First-principles data

[LDA] AgGa2AsSe2 (I-4m2), Ge substituting for Ga, 1 in 10 (remark: doubtful: it includes the strain energy of another functional's geometry): substitution energy = 1.36 eV
[GAM] Al4Ca2CuGa3 (C222), Ge substituting for Ga (5-fold site), 1 in 9: substitution energy = 0.40 eV
[PBEsol] Ge3Hf3N8 (C2), Si substituting for Ge (site 1 of 2), 1 in 6 (remark: doubtful: the cell isn't fully relaxed): substitution energy = -1.85 eV
[HSE06] Pb7S4Se3 (P1), Te substituting for Se (site 2 of 3), 1 in 6 (remark: doubtful: it includes the strain energy of another functional's geometry): substitution energy = 0.70 eV
[LAK] TiV4W (F-43m), Cr substituting for W, 1 in 4 (remark: doubtful: it includes the strain energy of another functional's geometry): substitution energy = 1.71 eV
[PBEsol+D3(BJ)] Mg3N2 (Ia-3), Sr substituting for Mg, 1 in 24 (remark: doubtful: it includes the strain energy of another functional's geometry): substitution energy = 1.50 eV
[r²SCAN+SOC] 1T-PdTe2, Au substituting for Pd, 1 in 9: substitution energy = 0.89 eV
[PET-OMat-S (machine-learned potential)] chalcostibite CuS2Sb (Pnma), Au substituting for Cu, 1 in 8: substitution energy = 0.91 eV
[r²SCAN] Rh5PtAl6 (C2/m), Ge substituting for Al (next to 6 Al, 2 Pt and 6 Rh), 1 in 18: substitution energy = 1.99 eV
[r²SCAN] A15 Cr3Pt, Mn substituting for Pt, 1 in 8: substitution energy = 0.40 eV
[r²SCAN-L] Sr2Ir4InGe3 (C222), As substituting for Ge (4-fold site), 1 in 9 (remark: doubtful: it includes the strain energy of another functional's geometry): substitution energy = 0.15 eV
[r²SCAN] Ag2Br2Cl3Cs3 (Fmmm), Se substituting for Cl (next to 6 Cs), 1 in 9: substitution energy = 3.11 eV
[r²SCAN+rVV10] 1T-S2Ti, Sn substituting for Ti, 1 in 9: substitution energy = 3.69 eV
[PET-MAD-S 1.6 (machine-learned potential)] NbO6Pb2Ti (Fm-3m), In substituting for Pb, 1 in 8: substitution energy = -0.33 eV
[HSE06] AgLaZn2 (Fm-3m), Sn substituting for Zn, 1 in 16: substitution energy = -0.46 eV
[OFR2] 1T-SiTe2 (P-3m1), Ru substituting for Si, 1 in 9 (remark: doubtful: it includes the strain energy of another functional's geometry): substitution energy = -1.08 eV
[r²SCAN+SOC] fcc Ir (Fm-3m), substitutional Ge, 1 in 27: substitution energy = 0.66 eV
[PBEsol] CuPZr4 (P4/mcc), S substituting for P, 1 in 4: substitution energy = -0.07 eV
[LDA] CoTe (P4/nmm), Br substituting for Te, 1 in 16 (remark: doubtful: it includes the strain energy of another functional's geometry): substitution energy = 0.10 eV
[rVV10] orthorhombic S2Si (Ibam), Ge substituting for S, 1 in 24: substitution energy = 2.58 eV
[HSE06+D3(BJ)] ordered Zr0.5Ti0.5Se1.25Te0.75 (P1), As substituting for Te (site 2 of 3), 1 in 9 (remark: doubtful: it includes the strain energy of another functional's geometry): substitution energy = 1.04 eV
[r²SCAN+rVV10] CdZn4Se2Te3 (Cm), P substituting for Te (next to 3 Cd and 1 Zn), 1 in 9 (remark: doubtful: it includes the strain energy of another functional's geometry): substitution energy = 1.02 eV
[r²SCAN] cubic perovskite BaNbO3, Ge substituting for Nb, 1 in 8 (remark: doubtful): substitution energy = 4.37 eV
[optPBE-vdW] CuSiO3 (P21/m), Re substituting for Cu, 1 in 6 (remark: not the ground state; doubtful: it includes the strain energy of another functional's geometry): substitution energy = 2.01 eV
[PBEsol] HfIn2 (P4/mmm), Hg substituting for In, 1 in 16: substitution energy = 0.16 eV
[WC] ordered In0.25Ga0.75P0.5As0.5 (Pmm2), Pb substituting for In (next to 2 As and 2 P), 1 in 4 (remark: doubtful: it includes the strain energy of another functional's geometry): substitution energy = 1.47 eV
[MACE-MPA-0 (machine-learned potential)] SrRhPF (P4/nmm), S substituting for P, 1 in 8: substitution energy = -0.17 eV
[HSE06] Pd4Zr3 (R-3), Zn substituting for Pd (site 2 of 3), 1 in 16: substitution energy = 1.04 eV
[MS-PBEl] B2GaMg2Rh5 (P4/mbm), Cd substituting for Ga, 1 in 4 (remark: doubtful: it includes the strain energy of another functional's geometry): substitution energy = 2.12 eV
[HSE06] CSnTi3 (C2/m), W substituting for Ti (site 2 of 2), 1 in 18: substitution energy = 1.60 eV
[HSE06] Al3Sc2Zn (R-3m), Lu substituting for Sc, 1 in 8: substitution energy = 0.07 eV
[PBEsol] In6LaY (P4/mmm), Tl substituting for In (next to 8 In, 2 La and 2 Y), 1 in 24: substitution energy = 0.22 eV